Simulation summary

Q: What does r2SCAN give for the point defect H_C in 3C-silicon carbide (F-43m, #216) (defect charge of +3)?
A: The shortest H–Si interatomic distance is 1.77 Å and the H–Si distance (2nd to 4th nearest Si atoms) is 2.29 Å.

Task: estimate the PBEsol + Boltzmann transport with a constant relaxation time result for orthorhombic LiCaGe2 (Pnma, #62) (r2SCAN-optimized geometry with lattice parameters b < a < c) (remark: the same calculation in r2SCAN missed its lab check on Hall coefficients for a constant mean free path; so anisotropic that a polycrystal's value can lie far from the mean).
Answer: initial slope dρ_H/dB of the ordinary Hall resistivity for B ∥ a at 295 K (negative if electron-like) 5.10 ×10⁻¹⁰ m³/C, weak-field ordinary Hall coefficient at 295 K with the magnetic field along the b axis 13.4 ×10⁻¹⁰ m³/C, low-field ordinary RH (295 K, H ∥ c) 5.39 ×10⁻¹⁰ m³/C and directionally averaged low-field Hall coefficient R0 at T = 295 K 7.95 ×10⁻¹⁰ m³/C

Q: What does r2SCAN give for an O atom (bonded to 3 In and 1 Zn; 2.88 Å from the defect) at an O vacancy (charge 0; the missing O was bonded to 2 In and 1 Ga; nearest metals In at 1.6 Å, In at 1.8 Å, Ga at 2.8 Å, In at 3.2 Å and In at 3.9 Å) in amorphous indium gallium zinc oxide with an atomic ratio of In:Ga:Zn = 4:1:1 (remark: not checked against measurements; a learned potential made the glass; includes a lasting rearrangement of the glass; with the core hole its sign may differ)?
A: The initial-state contribution to the O 1s binding energy shift from the average over O atoms in the defect-free film is -0.11 eV and the O 1s BE shift (initial state only, same atom, defective minus pristine) is -0.23 eV.

Q: What does rev-vdW-DF2//r2SCAN+rVV10 give for EtCOOH adsorbed on α-quartz SiO2(0001) with 9.7 geminal silanols per nm² (undissociated, 0.70 molecules/nm²) (remark: the same calculation in r2SCAN+rVV10 missed its lab check)?
A: The adsorption energy (negative if bound) is -0.67 eV.

Q: What does HSE06 ΔSCF give for an O atom (bonded to 3 Zn at 1.90 to 2.03 Å and 1 Hf at 2.42 Å; 2.6 Å from the defect's centre; 1.2 Å into the amorphous InGaZn4O7 from the interface) at an O vacancy with added NH (charge 0; 1.2 Å into the amorphous InGaZn4O7 from the interface) in a stack of bilayer of a-HfO2 on top of a-InGaZn4O7 (remark: atoms' shifts narrowly missed their lab check; one small model of the interface)?
A: The O 1s XPS peak shift toward higher binding energy from the average position inside the amorphous InGaZn4O7 before the defect is introduced is -0.11 eV.

Q: What does scalar-relativistic PBE0 give for an isolated pair of neutral Ag and La atoms (lowest electronic state found, spin-unrestricted) (remark: unlike r2SCAN's)?
A: The net unpaired electron count at an internuclear distance of 0.6 Å is 4.

Task: estimate the B2GP-PLYP-D3(BJ)//ωB97X-D3(BJ) result for the gas-phase dissociative ionization e⁻ + IrCp(CO)(OH2) → Ir(CO)(OH2) + Cp⁺ + 2 e⁻ (remark: not checked against measurements).
Answer: 0 K thermochemical threshold energy 11.22 eV

Q: What does r2SCAN give for a-InGaZnO (In:Ga:Zn = 3:1:1) with one O atom replaced by Cl (on a threefold O site with In neighbors at 2.06, 2.06 and 2.17 Å in the pristine host, Fermi energy at the conduction band edge, with respect to ½Cl2 and ½O2) (remark: a learned potential made the glass; not checked against measurements; one site in one model; includes a lasting rearrangement of the glass)?
A: The defect formation energy E^f[X^q] for q = -1 is 2.29 eV.

Task: estimate the PBE0-D3(BJ) result for the gas-phase reaction SnHI3 → SnI3 + H.
Answer: bond dissociation enthalpy at 298 K 249.4 kJ/mol and reaction entropy at 298 K and 1 bar 119 J/(mol K)

Q: What does r2SCAN give for an O atom (bonded to 1 In, 1 Ga and 1 Zn; 3.90 Å from the defect) at an O vacancy holding one H (charge +1; as H on metal; the missing O was bonded to 3 In; nearest metals In at 2.0 Å, In at 2.1 Å, In at 2.3 Å, Zn at 3.1 Å and In at 3.1 Å) in amorphous InGaZnO4 (remark: such values missed their lab check; a learned potential made the glass)?
A: The ¹⁷O quadrupole coupling constant (C_Q) is 4.30 MHz and the EFG asymmetry parameter η is 0.51.

Q: What does binary-encounter-Bethe (BEB) theory on Hartree-Fock orbitals with an ωB97M-V threshold give for gaseous GeH2 (name: germylene) (remark: not checked against measurements)?
A: The Maxwellian electron-impact ionization rate coefficient at Te = 2 eV is 3.1e-16 m³/s, the Maxwellian electron-impact ionization rate coefficient at Te = 3 eV is 2.1e-15 m³/s, the Maxwellian electron-impact ionization rate coefficient at Te = 5 eV is 1.1e-14 m³/s and the Maxwellian electron-impact ionization rate coefficient at Te = 10 eV is 4.7e-14 m³/s.

Q: What does r2SCAN on r2SCAN+rVV10 geometries give for a Cl atom (bonded to Al, and to Al of the surface; one of 3 alike) of intact adsorbed AlCl3 on clean α-Al2O3(0001) surface (0.73 nm⁻² coverage)?
A: The Q_Bader of Cl (ground state) is -0.82 e, the final-state Bader charge of Cl, including the core-hole charge is -0.01 e and the screening electrons gained by the adsorbate with the core hole (Bader count, which overstates charge transfer) is 0.17.

Q: What does detailed balance with unit sticking on optB88-vdW//rev-vdW-DF2 give for Si2H6 on the silicon-terminated (021) surface of C49-phase TiSi2 (lattice parameters a < c < b) (remark: the same calculation in rev-vdW-DF2 missed its lab check on binding energies)?
A: The log10 of the desorption rate constant in s⁻¹ at 200 °C is 12.2, the log10 of the desorption rate constant in s⁻¹ at 300 °C is 12.8 and the log10 of the desorption rate constant in s⁻¹ at 400 °C is 13.2.

Q: What does HSE06 on r2SCAN+rVV10 geometries give for wurtzite AlN with Lu on 33.3% of the cation sites ((0001) film at 0% biaxial strain, one quasi-random Al32Lu16N48 cell, uniform polarization reversal through the layered hexagonal structure) (remark: not checked against measurements)?
A: The polarization reversal barrier is 332.1 meV per formula unit.

Task: estimate the ωB97M-V//ωB97X-D3(BJ) result for gaseous AlOI (name: iodooxoaluminium).
Answer: cation relaxation energy (E_relaxed − E_neutral geometry) -0.25 eV and ΔE for anion relaxation from the neutral equilibrium structure -0.78 eV

Q: What does r2SCAN+rVV10 give for the etch step *RuF3 + *F → RuF4(g) (the Ru is an adatom, and takes F from the terrace) on Ru(0001) at a terrace loading of 4.0 F/nm² (1.01 nm^2 surface supercell) (remark: not checked against measurements; a higher saddle may lie on the way; a structure isn't fully relaxed)?
A: The reaction barrier is 0.63 eV and the reverse barrier from the adsorbed products is 0.15 eV.

Q: What does B3LYP-D4/C-PCM give for the third intermediate in the aqueous cleavage of the Si-N bond of Si(NH2)3-NHSiF3 (a cluster model of silicon nitride) by acid hydrolysis with H3O⁺ (3 further explicit waters, etchant at 1 mol/L, associative path; at this point: adduct)?
A: The length of the Si–N bond to the leaving group is 1.801 Å.

Q: What does HSE06+rVV10 on r2SCAN+rVV10 geometries give for lone silver atom on a free-standing one-layer 1H-WSe2 membrane with a small pore of two neighbouring missing Se columns (remark: not checked against measurements)?
A: The activation energy for penetration of the sheet from the site where it lands is 1.89 eV.

Task: estimate the HSE06 + transition-state theory with a kT/h prefactor result for dangling bond on a silicon atom with two Si and one O nearest neighbors, in the vicinity of the interface of the Si(001)/SiO2/HfO2 stack (0.6 Å into the Si from interface 1, the upper (001) face of Si against SiO2, total charge 0, reaction: Si-H → bare Si + H in a nearby bond) (remark: one path at one site in one model; this method missed its lab check).
Answer: common logarithm of the forward rate coefficient in s⁻¹, with zero-point correction, at 125 °C -25.4 and common logarithm of the forward rate coefficient in s⁻¹, with zero-point correction, at 400 °C -9.5

Q: What does HSE06 on r2SCAN geometries give for a Zn atom (bonded to 4 O; 2.84 Å from the defect) at interstitial H (charge -1; as a hydroxyl; nearest metals In at 2.3 Å, Zn at 2.5 Å, In at 2.6 Å, Zn at 2.8 Å and In at 2.9 Å) in amorphous indium gallium zinc oxide with an atomic ratio of In:Ga:Zn = 4:2:3 (remark: such values missed their lab check; a learned potential made the glass; metals trap two of the electrons, and in HSE06 such forms are almost never as stable as charge +1; includes a lasting rearrangement of the glass)?
A: The zinc-67 quadrupolar coupling C_Q is 29.1 MHz.

Task: estimate the r2SCAN result for the 36 In atoms in a-In-Zn-O (cation ratio In:Zn = 1:1) (non-defective cell, melt-quench realization 2) (remark: not checked against measurements; a learned potential made the glass).
Answer: one-sigma scatter of initial-state 1s BE shifts among In atoms 0.26 eV, min. In 1s ΔEB (initial state, vs. mean) -0.49 eV and largest positive deviation of the initial-state In 1s core-electron binding energy (CEBE) from its mean over the atoms 0.62 eV

Q: What does optB86b-vdW give for AbC AcB-stacked antiparallel bilayer PtSe2 (biaxial strain of +2%, stacking sequence read from the bottom up, capital letters denote anions) (remark: not checked against measurements)?
A: The electrostatic potential difference (vacuum above minus vacuum below) is 83.8 mV, the interlayer shear mode frequency in the rigid-layer approximation is 18.5 1/cm, the wavenumber of the rigid-layer breathing mode is 29.2 1/cm and the V_top − V_bottom (mean electrostatic potential at each layer's atoms) is 70.5 mV.

Q: What does HSE06 give for the point defect As_i in rutile magnesium fluoride (P42/mnm, #136) (chemical potentials referenced to the elemental phases) (remark: a lower state may be missing; not checked against measurements)?
A: The defect formation energy at mid-gap is 6.18 eV, the most stable charge state with the Fermi level at midgap is 1 e, the E_f(q = +3, EF = E_VBM) is -6.58 eV, the E_f(q = +2, EF = E_VBM) is -3.13 eV, the E_f(q = +1, EF = E_VBM) is 1.44 eV and the E_f(q = 0, EF = E_VBM) is 7.82 eV.

Q: What does ωB97M-V//ωB97X-D3(BJ) give for the product complex of the gas-phase reaction Si(OCH3)3(CH2CH2CH3) + B(OH)(OSiH3)2 → Si(OCH3)2(CH2CH2CH3)(OB(OSiH3)2) + CH3OH (singlet; second reactant: a molecular model of boron's hydroxyl; surface modeled: silica) (remark: not checked against measurements)?
A: The ΔH_298 with respect to the isolated reactants is -43.2 kJ/mol.

Task: estimate the r2SCAN + T-matrix and Boltzmann transport result for interstitial Zn in zinc-blende GaP (F-43m) (charge +2, no free-carrier scattering) (remark: this method missed its lab check on dopants that give free carriers; the defect's scattering is probably a little low).
Answer: defect concentration at which κ_latt(300 K) is 10% below its defect-free value 2.3e+18 per cm³ and defect concentration at which κ_latt(300 K) is 50% below its defect-free value 4.1e+19 per cm³

Task: estimate the r2SCAN on r2SCAN+rVV10 geometries result for one Xe atom in hydrogenated amorphous carbon (a-C:H) with 36% H (modelled as C96H54) (remark: not checked against measurements; the glass is a bond-switching model; in some cells the gas is partly an ion, which semilocal DFT favours).
Answer: activation energy for permeation, from the gas phase to the top of the easiest path through the glass (median of 5 cells) 4.68 eV and diffusion energy barrier ΔE_diff (top of the easiest pathway through the glass, with the lowest-energy site as zero), median value for 5 cells 4.02 eV

Task: estimate the PBE0-D3(BJ)//ωB97X-D3(BJ) result for the gas-phase dissociative electron attachment e⁻ + AsH(iPr) → AsH⁻ + iPr (remark: not checked against measurements).
Answer: 0 K thermochemical threshold energy 1.22 eV

Q: What does HSE06 on r2SCAN+rVV10 geometries give for a 6-layer stack of InSe in AbbA BccB CaaC AbbA BccB CaaC stacking (anion positions in capital letters, lowest atomic plane first) (remark: not checked against measurements)?
A: The calculated VBM–CBM gap is 1.38 eV.

Q: What does HSE06 on r2SCAN geometries give for a Zn atom (bonded to 3 O; to 4 O without the defect; 2.36 Å from the defect) at an O vacancy (charge +2; the missing O was bonded to 1 Ga and 3 Zn; nearest metals Ga at 2.1 Å, Zn at 2.2 Å, Zn at 2.4 Å, Zn at 3.1 Å and Zn at 3.1 Å) in amorphous Ga-Zn oxide (Ga:Zn = 1:2) (remark: such values missed their lab check; a learned potential made the glass)?
A: The zinc-67 quadrupolar coupling C_Q is 53.6 MHz.

Q: What does PBEsol on HSE06 geometries give for the point defect Cr_Hf in monoclinic hafnia (P21/c, #14) (charge -2, spin 2, about C1 symmetry, nucleus: O with 3 Hf at 2.05 to 2.17 Å, 2.76 Å from the atom with the most spin)?
A: The isotropic hyperfine parameter a for ¹⁷O is -4.58 MHz, the oxygen-17 anisotropic hyperfine constant b, defined by A∥ = a + 2b is -0.95 MHz, the ¹⁷O nuclear quadrupole coupling e²Qq/h is 0.66 MHz and the local spin population from Voronoi analysis is 0.031 electrons.

Q: What does PBEsol on r2SCAN+rVV10 geometries give for a shorted capacitor of wurtzite AlN (0001) between Cu(001) electrodes (8 cation planes thick, fcc Cu strained to fit the film, abrupt single-domain model) (remark: the same calculation in r2SCAN+rVV10 missed its lab check; the electrode is strained by up to 6.4%; includes any change in the interface's bonding)?
A: The n-type Schottky barrier for P away from the electrode relative to P toward it is 0.81 eV.

Q: What does optB88-vdW//rev-vdW-DF2 give for the dissociation of adsorbed HCOOH into adsorbed HCOO and H on Rh(111) with 1.9 preadsorbed Cp ligands per nm² (cell cross-section 1.57 nm^2) (remark: the same calculation in rev-vdW-DF2 missed its lab check on clean surfaces' barriers; any barrier to entering the layer is left out)?
A: The apparent activation barrier, referenced to the gas-phase reactant is -0.51 eV.